Calculated properties

transition-state theory on ωB97M-V//r2SCAN+rVV10 predicts that the reaction Mo(C6H6)(C6H6·H)* + H2 → Mo(C6H6·H)(H2)* + C6H6 (with the co-reactant's H-H bond parted) on methylated amorphous SiO2 (a model of SiOCH), with 2.8 Si-CH3 and 1.4 OH per nm², carrying the product of O-H* + Mo(C6H6)2 → O-Mo(C6H6)(C6H6·H)* (in-plane cell area 1.45 nm², pressure of the gas 10 Pa) (remark: not checked against measurements; a lower path may exist; one patch of a glass that a learned potential made; the slab may have a lower form) has a k<sub>B</sub> T² d ln k/dT for the reaction from the adsorbed state at 250 °C of 0.92 eV, a base-10 logarithm of the unimolecular rate constant from the adsorbed state in s⁻¹ at 250 °C of 2.3 and a log10 of the reactive sticking probability at 250 °C of -10.4. transition-state theory on rev-vdW-DF2//r2SCAN+rVV10 predicts that the reaction [C2H3O2]* + Ru(acac)2(CO)2 → [C2H3O2]Ru(acac)2(CO)* + CO (Ru(acac)2(CO)2 = bis(acetylacetonato)dicarbonylruthenium) at a full inhibitor layer of acetic acid (bound by AcOH → C2H3O2* + ½ H2; 7.6 per nm²), less one molecule per cell, on clean ruthenium (0001) surface (in-plane cell area 1.57 nm², pressure of the gas 10 Pa) (remark: not checked against measurements; an unconfirmed saddle; the top may be a constrained point on the way into the layer; with estimated vibrations) has a k<sub>B</sub> T² d ln k/dT for the reaction from the adsorbed state at 250 °C of 2.88 eV, a base-10 logarithm of the unimolecular rate constant from the adsorbed state in s⁻¹ at 250 °C of -16.4, a log10 of the backward rate constant (s⁻¹) at 250 °C of 2.7 and a log10 of the reactive sticking probability at 250 °C of -28.9. transition-state theory on optB88-vdW//r2SCAN+rVV10 gives the reaction [C3H4F3S]* + HfCl4 → Cl* + [C3H4F3S]HfCl3 at a full inhibitor layer of CF3C2H4SH (bound by CF3C2H4SH → C3H4SF3* + ½ H2; 6.1 per nm²), less one molecule per cell, on clean tungsten (110) surface (in-plane cell area 1.48 nm², pressure of the gas 10 Pa) (remark: not checked against measurements; from a constrained structure, not a true saddle; the reference layer relaxed to a lower form; the top may be a constrained point on the way into the layer; with estimated vibrations) a k<sub>B</sub> T² d ln k/dT for the reaction from the adsorbed state at 250 °C of 1.69 eV, a base-10 logarithm of the unimolecular rate constant from the adsorbed state in s⁻¹ at 250 °C of -4.6, a log10 of the backward rate constant (s⁻¹) at 250 °C of 5.9 and a log10 of the reactive sticking probability at 250 °C of -17.3. transition-state theory on r2SCAN+rVV10 predicts that the reaction [C6H6N]* + Ta(NMe2)5 → NMe2* + [C6H6N]Ta(NMe2)4 (Ta(NMe2)5 = pentakis(dimethylamido)tantalum) at a full inhibitor layer of aniline (bound by aniline → C6H6N* + ½ H2; 5.4 per nm²), less one molecule per cell, on clean copper (111) surface (in-plane cell area 1.48 nm², pressure of the gas 10 Pa) (remark: not checked against measurements; a surface atom is drawn up, over an unknown barrier; an inhibitor lifts off the surface, over an unknown barrier; from a constrained structure, not a true saddle; the products lie above the transition state; with estimated vibrations) has a k<sub>B</sub> T² d ln k/dT for the reaction from the adsorbed state at 250 °C of 1.97 eV, a log10 of the pre-exponential factor for the reaction from the adsorbed state in s⁻¹ at 250 °C of 14.1, a base-10 logarithm of the unimolecular rate constant from the adsorbed state in s⁻¹ at 250 °C of -4.9 and a log10 of the reactive sticking probability at 250 °C of -21.7. transition-state theory on rev-vdW-DF2//r2SCAN+rVV10 predicts that the reaction CCTBA → Co2(CO)5(C6H10)* + CO (CCTBA = dicobalt hexacarbonyl tert-butylacetylene) on amorphous Si<sub>3</sub>N<sub>4</sub> surface with 4.3 NH<sub>2</sub> nm⁻² and 4.3 NH nm⁻² (in-plane cell area 1.16 nm², pressure of the gas 10 Pa) (remark: this method missed its lab check on sticking probabilities; a lower, reacted state exists; its edge-sharing tetrahedra may be unusually reactive; one patch of a glass that a learned potential made; the adsorbed and transition states count from slightly different forms of the surface; the reference surface relaxed to a lower form; the slab has a lower form) has a k<sub>B</sub> T² d ln k/dT for the reaction from the adsorbed state at 250 °C of 1.35 eV and a base-10 logarithm of the unimolecular rate constant from the adsorbed state in s⁻¹ at 250 °C of 1.6. transition-state theory on rev-vdW-DF2//r2SCAN+rVV10 gives the reaction O-H* + CoCp2 → O-Co(C5H5)* + CpH (CoCp2 = bis(cyclopentadienyl)cobalt) on a-HfO<sub>2</sub> with an OH site density of 6.7 sites/nm² (in-plane cell area 1.19 nm², pressure of the gas 10 Pa) (remark: this method missed its lab check on sticking probabilities; a spin crossing wasn't calculated; one patch of a glass that a learned potential made) a k<sub>B</sub> T² d ln k/dT for the reaction from the adsorbed state at 250 °C of 1.44 eV, a base-10 logarithm of the unimolecular rate constant from the adsorbed state in s⁻¹ at 250 °C of -1.6, a log10 of the backward rate constant (s⁻¹) at 250 °C of 6.6 and a log10 of the reactive sticking probability at 250 °C of -11.1. transition-state theory on rev-vdW-DF2//r2SCAN+rVV10 gives the reaction [C4H7O]* + HfCl4 → Cl* + [C4H7O]HfCl3* at a full inhibitor layer of butanal (bound by butanal → C4H7O* + ½ H2; 5.6 per nm²), less one molecule per cell, on clean TiN(100) (in-plane cell area 1.78 nm², pressure of the gas 10 Pa) (remark: not checked against measurements; from a constrained structure, not a true saddle; the rate leaves out the wait in a deeper state, so may be far too fast; the top may be a constrained point on the way into the layer; the top of the way in, as none of the reaction's own was located; with estimated vibrations) a k<sub>B</sub> T² d ln k/dT for the reaction from the adsorbed state at 250 °C of 0.23 eV and a log10 of the reactive sticking probability at 250 °C of -5.2. transition-state theory on HSE06-D3(BJ)//r2SCAN+rVV10 gives the reaction O-H* + RuCp2 → O-Ru(C5H5)* + CpH (RuCp2 = bis(cyclopentadienyl)ruthenium) on amorphous Si2N2O with 1.7 NH2, 3.4 OH and 3.4 NH per nm² (1.18 nm² cell, gas at 10 Pa) (remark: r2SCAN+rVV10 missed its lab check on sticking probabilities; its edge-sharing tetrahedra may be unusually reactive; one patch of a glass that a learned potential made; the slab has a lower form) a k<sub>B</sub> T² d ln k/dT for the reaction from the adsorbed state at 250 °C of 2.39 eV, a base-10 logarithm of the unimolecular rate constant from the adsorbed state in s⁻¹ at 250 °C of -10.6, a log10 of the backward rate constant (s⁻¹) at 250 °C of 6.2 and a log10 of the site-normalised forward rate (s⁻¹) at 250 °C, reverse step neglected of -15.9.